Calculated properties

At the transition-state theory on optB88-vdW//r²SCAN+rVV10 level, the reaction MoCl5 → MoCl4* + Cl* at a full inhibitor layer of butanethiol (bound by BuSH → C4H9S* + ½ H2; 5.9 per nm²), less one molecule per cell, on bare Cu(100) slab (10 Pa gas pressure, 1.01 nm² cell) (remark: not checked against measurements; an inhibitor lifts off the surface, over an unknown barrier; from a constrained structure, not a true saddle; includes a rearrangement of the surface; the adsorbed precursor is ionized, so this holds only at about one per cell; the inhibitors move aside, over an unknown barrier; the reference layer relaxed to a lower form; the top may be a constrained point on the way into the layer; with estimated vibrations) shows a log10 of the first-order rate constant for reaction of the adsorbed species, in s⁻¹, at 400 °C of -0.6. At the transition-state theory on optB88-vdW//r²SCAN+rVV10 level, the reaction O-[C6H12BO2]* + HfCl4 → O-HfCl3* + [C6H12BO2]Cl at a full inhibitor layer of pinacolborane (bound by HBpin + H* → BC6H12O2* + H2; 3.3 per nm²) on a-HfO2 with an OH site density of 6.7 sites/nm² (10 Pa gas pressure, 1.19 nm² cell) (remark: not checked against measurements; a surface atom is drawn up, over an unknown barrier; an unconfirmed saddle; includes a rearrangement of the surface; one patch of a glass that a learned potential made; other bonds change too; the top may be a constrained point on the way into the layer; with estimated vibrations) shows an Arrhenius activation energy of the reaction from the adsorbed state at 250 °C of 1.50 eV, a log10 of the first-order rate constant for reaction of the adsorbed species, in s⁻¹, at 250 °C of -3.1, a log10 of the back-reaction rate constant in s⁻¹ at 250 °C of 2.1 and a log10 γ (γ = reaction probability per collision) at 250 °C of -15.0. At the HSE06-D3(BJ)//r²SCAN+rVV10 level, the reaction O-H* + Mn(iPr-amd)2 → O-Mn(iPr-amd)* + HiPr-amd (Mn(iPr-amd)2 = bis(N,N'-diisopropylacetamidinato)manganese) at a full inhibitor layer of (dimethylamino)trimethylsilane (bound by SiMe3(NMe2) + H* → SiC3H9* + C2H7N; 0.7 per nm²) on methylated amorphous SiO2 (a model of SiOCH), with 2.8 Si-CH3 and 1.4 OH per nm² (1.45 nm² cell) (remark: not checked against measurements; from a constrained structure, not a true saddle; one patch of a glass that a learned potential made; the slab may have a lower form) shows a saddle-point energy relative to the isolated reactants of -0.82 eV and a surface reaction barrier starting from the adsorbed state of 0.29 eV. At the RPBE//r²SCAN+rVV10 level, the reaction Hf(MeCp)2Me(OMe) → Hf(MeCp)2(OMe)* + Me* (Hf(MeCp)2Me(OMe) = methoxo(methyl)bis(methylcyclopentadienyl)hafnium) on (0001) surface of ruthenium with all fcc hollow sites occupied by hydrogen atoms (surface cell area 1.01 nm²) (remark: r2SCAN+rVV10 missed its lab check on barriers; from a constrained structure, not a true saddle) shows a saddle-point energy relative to the isolated reactants of 2.29 eV. According to transition-state theory on rev-vdW-DF2//r²SCAN+rVV10, the reaction C5H14NSi* + H2 → SiMe3(NMe2) + H* at a full inhibitor layer of (dimethylamino)trimethylsilane (bound by SiMe3(NMe2) → SiC5H14N* + ½ H2; 2.0 per nm²) on bare W(110) slab (10 Pa gas pressure, 1.48 nm² cell) (remark: r2SCAN+rVV10 missed its lab check on layers' densities and losses; the loss may only thin the layer; the saddle may be that of another motion) has a lg(r_net / s⁻¹) per site, competing pathways excluded, T = 150 °C of -3.8, a lg(r_net / s⁻¹) per site, competing pathways excluded, T = 250 °C of -0.6, a lg(r_net / s⁻¹) per site, competing pathways excluded, T = 350 °C of 0.9 and a lg(r_net / s⁻¹) per site, competing pathways excluded, T = 450 °C of 1.3. According to HSE06-D3(BJ)//r²SCAN+rVV10, the reaction Mo(CO)2(NO)* + H2 → MoH(CO)2(NO)* + H* (with that H on an atom that held the fragment) on amorphous TiO2 with 4.1 OH per nm², carrying the product of O-H* + Mo(MeCp)(CO)2(NO) → O-Mo(CO)2(NO)* + MeCpH (surface cell area 1.46 nm²) (remark: not checked against measurements; one patch of a glass that a learned potential made) has a surface reaction barrier starting from the adsorbed state of 1.03 eV, a saddle-point energy relative to the isolated reactants of 0.61 eV and a reaction energy with the products still adsorbed, referenced to the separated reactants of -0.38 eV. At the transition-state theory on optB88-vdW//r²SCAN+rVV10 level, the reaction Ru(EtCp)2 → C14H17Ru* + H* (by C-H scission, on the surface's metal atoms; Ru(EtCp)2 = bis(ethylcyclopentadienyl)ruthenium) at a full inhibitor layer of diethyl sulfide (bound by Et2S → C2H5S* + C2H5*; 2.2 per nm²), less one molecule per cell, on bare TiN(100) (1.78 nm² cell, gas at 10 Pa) (remark: not checked against measurements; no saddle was found; the inhibitors move aside, over an unknown barrier; the products lie above the transition state; with estimated vibrations) shows a log10 γ (γ = reaction probability per collision) at 250 °C of -3.8. According to rev-vdW-DF2//r²SCAN+rVV10, HfCl4 adsorbed on β-Si3N4(0001) with 6.0 Cl and 6.0 NH per nm² (1.50 nm² cell) (remark: not checked against measurements) has an energy change on adsorption of the intact molecule (negative if bound) of -0.29 eV. According to r²SCAN+rVV10, tetrakis(dimethylamido)hafnium adsorbed on a full inhibitor layer of pyridine (bound by pyridine → C5H4N* + H*; 2.0 per nm²), less one molecule per cell, on Mo native oxide, modeled as a-MoO3 with 4.1 OH/nm² (surface cell area 1.46 nm²) (remark: one patch of a glass that a learned potential made) has a minimum Hf(molecule)–O(surface) distance of 2.26 Å, a vertical distance of the precursor's Hf above the undisturbed layer's highest heavy atom of 0.4 Å and a total Bader charge of the adsorbed molecule of 0.15 e. At the r²SCAN+rVV10 level, tetrakis(dimethylamido)hafnium adsorbed on θ-TaN(0001) terminated by a full layer of NH at the next N sites (surface cell area 0.89 nm²) (remark: not checked against measurements; a structure isn't fully relaxed) shows an energy change on adsorption of the intact molecule (negative if bound) of -0.97 eV. According to HSE06-D3(BJ)//r²SCAN+rVV10, MoCl5 adsorbed on a full inhibitor layer of trimethoxy(phenyl)silane (bound by SiPh(OMe)3 + H* → SiC8H11O2* + CH4O; 1.8 per nm²) on a-Al2O3 with an OH site density of 7.2 sites/nm² (surface cell area 1.11 nm²) (remark: not checked against measurements; one patch of a glass that a learned potential made; the slab has a lower form) has an energy change on adsorption of the intact molecule (negative if bound) of -0.96 eV. According to transition-state theory on rev-vdW-DF2//r²SCAN+rVV10, the reaction HfCp2Me2 → Hf(C5H5)2Me* + Me* (HfCp2Me2 = bis(cyclopentadienyl)dimethylhafnium) on bare Mo(110) slab (10 Pa gas pressure, 1.12 nm² cell) (remark: this method missed its lab check on sticking probabilities; a higher saddle may lie on the way; a lower path may exist; other bonds change too; the adsorbed molecule has a nearly broken bond; the product can fall back, so it assumes a further step that takes 1 s) has a lg(r_net / s⁻¹) per site, competing pathways excluded, T = 150 °C of 2.4, a lg(r_net / s⁻¹) per site, competing pathways excluded, T = 250 °C of 1.9, a lg(r_net / s⁻¹) per site, competing pathways excluded, T = 350 °C of 1.3 and a lg(r_net / s⁻¹) per site, competing pathways excluded, T = 450 °C of -0.6. At the transition-state theory on rev-vdW-DF2//r²SCAN+rVV10 level, the reaction Si-H* + MoO2Cl2 → Si-MoO2Cl* + HCl (with one of its O inserted into a bond of the surface) on silicon (100) surface, 2×1 dimer reconstruction, with one hydrogen atom on each dimer atom (10 Pa gas pressure, 1.18 nm² cell) (remark: this method missed its lab check on sticking probabilities; a lower, reacted state exists; a spin crossing wasn't calculated; a structure isn't fully relaxed; other bonds change too; the saddle may be that of another motion; with estimated vibrations) shows an Arrhenius activation energy of the reaction from the adsorbed state at 250 °C of 1.09 eV, a log10 of the first-order rate constant for reaction of the adsorbed species, in s⁻¹, at 250 °C of 2.5, a log10 of the back-reaction rate constant in s⁻¹ at 250 °C of 9.7 and a log10 γ (γ = reaction probability per collision) at 250 °C of -11.4.